one-shot HSE06 on r2SCAN+rVV10 orbitals and geometries run on 7-cation-layer free-standing (0001) slab of hexagonal wurtzite GaN (P63mc), 2 × 2, OH⁻ and H⁺ adsorbed on the positive and negative faces respectively, 3 of each per cell, 1 In for Ga per 35 Å² cell in the outermost cation layer on the positive side (remark: the same calculation in r2SCAN+rVV10 missed its lab check) finished: segregation energy from the film's middle (negative if favorable) = -1.329 eV per In
LAK on r2SCAN geometries run on amorphous oxide of In and Ga in the atomic ratio 2:1, In atom (bonded to 5 O at 2.11 to 2.24 Å), melt-quench model no. 3, without defects (remark: such values missed their lab check, which had only other elements; a learned potential made the glass) finished: quadrupole coupling C_Q of ¹¹⁵In = 130 MHz
r2SCAN+rVV10 run on OH-terminated monoclinic ZrO2(001) (7.5 bridging OH nm⁻²), band of the antisymmetric deformation of CH3 bonded to Si (6 modes per cell) at the reacting site after the step O-H* + SiMe3(NMe2) → O-SiMe3* + HNMe2, slab model with a cell area of 1.1 nm² (remark: not checked against measurements; the product may have lower forms) finished: infrared intensity (per cell, field normal to the surface) = 7.7 km/mol
LC-ωPBE-D3(BJ)/SMD//B3LYP-D4 with no outer waters run on aqueous conversion of [Bi(SO4)(OH)(H2O)5] (distorted pentagonal bipyramidal, singlet, ligand bound by 1 sulfuryl O) to [Bi(SO4)(OH)(H2O)4] (pentagonal bipyramidal, singlet, ligand bound by 2 sulfuryl O), balanced by liquid water; ligand, in any protonation state: sulfate (remark: not checked against measurements) finished: standard Gibbs energy change at 25 °C = -10.4 kJ/mol
DD-PBE0 on HSE06 geometries run on m-hafnia, (Lu_Hf–Ti_Hf) defect complex, charge 0, spin 1/2, about C1 symmetry, nucleus: O with 1 Ti at 1.82 Å, 1 Hf at 2.19 Å and 1 Lu at 2.24 Å, 2.58 Å from the atom with the most spin finished: isotropic ¹⁷O hyperfine coupling a = -14.4 MHz, axial ¹⁷O hyperfine coupling b (A∥ = a + 2b) = -15.4 MHz, net spin on the atom (in its Voronoi cell) = 0.094 electrons
HSE06 on r2SCAN geometries run on amorphous oxide of In and Zn in the atomic ratio 2:1, In atom (neighbours O at 2.07, 2.07, 2.08, 2.13 and 2.23 Å; nearest metal Zn at 3.25 Å; 2.8 Å from the defect) at interstitial H (charge +1; as a hydroxyl; nearest metals Zn at 2.3 Å, In at 2.6 Å, In at 2.7 Å, In at 2.8 Å and In at 3.0 Å) (remark: such values missed their lab check, which had only other elements; a learned potential made the glass; the sign means little, as η is near 1) finished: quadrupole coupling C_Q of ¹¹⁵In = -203 MHz, field-gradient asymmetry η = 0.97
r²SCAN run on BAs (F-43m) with a substitutional sulfur concentration of 2.3×10²¹ cm⁻³ (6.25% of the arsenic sublattice), periodic dopants in the neutral charge state, lattice vectors of the r2SCAN-relaxed undoped host (remark: not checked against measurements) finished: change from spin-orbit coupling in the Fermi level's depth in the band (undoped host with as many electrons in rigid bands) = 0.000 eV
r2SCAN on r2SCAN+rVV10 geometries run on SiO2(101) (α-cristobalite, single SiOH: 4.9 nm⁻²), C atom (in C2H6AlO; bonded to 3 H and Al) of the adsorbed product of the step O-AlMe2* + N2O → O-AlMe(OMe)* + N2 (earlier: AlMe3 monomer binds at O-H and loses Me as CH4), adsorbed at a surface density of 0.61 × 10¹⁴ per cm² (remark: the product may have lower forms) finished: Bader charge of C (ground state) = -0.71 e, Bader charge of C (with the core hole, counting its charge) = -1.37 e, adsorbate's gain of Bader electrons with the core hole (which overstates the charge transfer) = 0.09
r²SCAN run on molybdenum in Im-3m, Cu_Mo-O_i pair, supercell of 108 sites, d_pair = 2.66 Å, no host neighbors in common, CN(O–Mo) = 5 (remark: not checked against measurements; the interaction reaches far, so further shells and periodic images may matter) finished: binding energy (positive if they attract) = 0.514 eV
r2SCAN ΔSCF run on amorphous oxide with a metal composition of In:Ga:Zn = 2:1:2, nearest metal to an H on metal at interstitial H (charge -1) (remark: not checked against measurements; a learned potential made the glass; some sites include a lasting rearrangement of the glass; most sites probably have a lower form) finished: scatter (1σ) of the core-level Ga 2p binding-energy shift (over 5 sites where that is Ga) = 0.17 eV, scatter (1σ) of the core-level Zn 2p binding-energy shift (over 16 sites where that is Zn) = 0.32 eV
harmonic transition-state theory on optB88-vdW//rev-vdW-DF2 run on reaction Ru(cod)(CO)3* → Ru(cyclo[CCH2CH2CHCHCH2CH2CH])(CO)3* + H* on Ru(0001) precovered with 7.5 NH per nm², 1.59 nm² cell, cod: 1,5-cyclooctadiene (remark: the same calculation in rev-vdW-DF2 missed its lab check on clean surfaces' barriers; the layer has a lower arrangement that the search missed; the barrier may be too high, as the path starts above the reactants' lowest state; the saddle has no imaginary mode on a rigid slab; may be too fast, as any rise to the separated fragments isn't counted) finished: log10 of the reaction probability per collision from the gas (300 °C, if the layer doesn't block it) = 0.0
GGA-PBEsol run on Ga at the Cu(111)/TiN(111) coincidence interface with Ti-terminated TiN, 0.66 nm² of interface per solute atom, surface cell ratio 4:3, relative rotation 30°, residual TiN strain -2.4% / -2.4% (remark: the same calculation in r2SCAN missed its lab check; an idealized interface, with no sites tried inside the TiN; the conductor would break within itself first) finished: Rice-Wang change in the work of separation per solute atom (negative if embrittling) (solute on the TiN fracture surface) = 0.30 eV
r2SCAN+rVV10 run on shorted metal-ferroelectric-metal structure of Pca2_1 ZrO2(001) with Ti-terminated TiN(111) as top and bottom electrodes, 8 cation planes thick, rock-salt TiN strained to fit the film, abrupt single-domain model, polarization counted from cubic fluorite, with 1/2 O added for each outermost cation at its top interface, polarized away from the top interface, planes counted from the interface that the polarization points away from (remark: not checked against measurements) finished: out-of-plane polar cation-anion offset in cation plane 1 = 0.31 Å, out-of-plane polar cation-anion offset in cation plane 2 = 0.26 Å, out-of-plane polar cation-anion offset in cation plane 3 = 0.27 Å, out-of-plane polar cation-anion offset in cation plane 4 = 0.27 Å, out-of-plane polar cation-anion offset in cation plane 5 = 0.27 Å, out-of-plane polar cation-anion offset in cation plane 6 = 0.26 Å
r²SCAN run on bixbyite indium(III) oxide in Ia-3, (Mo_In–Zn_In) defect complex, charge +2, on the In site with 6 O at 2.13 to 2.23 Å, atom: O with 1 Mo at 1.81 Å and 2 In at 2.38 Å, 1.8 Å from the defect finished: Bader charge of O (ground state) = -1.07 e, change in the Bader charge of O (from the perfect crystal) = 0.22 e
HSE06 on r2SCAN geometries run on amorphous oxide with a metal composition of In:Ga:Zn = 2:1:1, O atom (bonded to 3 In and 1 Zn; 3.43 Å from the defect) at an O vacancy holding one H (charge +1; as H on metal; the missing O was bonded to 1 In and 2 Ga; nearest metals Ga at 1.7 Å, Ga at 2.2 Å, In at 2.3 Å, In at 3.0 Å and Zn at 3.4 Å) (remark: such values missed their lab check; a learned potential made the glass) finished: quadrupole coupling C_Q of ¹⁷O = 2.22 MHz
r²SCAN run on GaAlAs2:Si (P-4m2, [Si] = 3.4×10²⁰ cm⁻³, 3.12% of Al sites), ordered alloy supercell, periodic charge-neutral doping, pristine r2SCAN lattice constants, SOC not included (remark: the same calculation in HSE06 missed its lab check) finished: calculated change in the band gap (undoped host with as many electrons in jellium) = -0.002 eV